When AgAlZrS4 in Imma is calculated with r2SCAN, the formation energy from the elements is -1.24 eV/atom.
We ran r2SCAN on L21 Co2CrSi and found that its formation energy from the elements is -0.32 eV/atom.
When La4CuP4O in R-3m is calculated with r²SCAN+rVV10, the formation energy from the elements is -1.80 eV/atom.
We ran r2SCAN on Ca9Sn3O in P-3m1 and found that its formation energy from the elements is -1.01 eV/atom.
We ran r2SCAN on Al4O5 in C2/c and found that its formation energy from the elements is -2.91 eV/atom.
When Cr2ReO5 in C2/c is calculated with r²SCANh, the formation energy from the elements is -2.08 eV/atom.
When HgCrO4 in Cmcm is calculated with r2SCAN, the formation energy from the elements is -1.33 eV/atom.
We ran r²SCAN+U on CuFeSc2O6 in Pmmn and found that its formation energy from the elements is -2.52 eV/atom.
We ran r2SCAN on InTi3N3 in P63/mmc and found that its formation energy from the elements is -1.37 eV/atom.
When η-AlF3 is calculated with r2SCAN, the formation energy from the elements is -3.85 eV/atom. When AlF3 (α, R-3c) is measured, the formation enthalpy is -1511.1 kJ/mol (298 K).
We ran r²SCAN+U+rVV10 on FeRhO2(SO4) in P21/c and found that its formation energy from the elements is -1.36 eV/atom.
When Y3MoN5 in C2/m is calculated with r2SCAN, the formation energy from the elements is -1.44 eV/atom.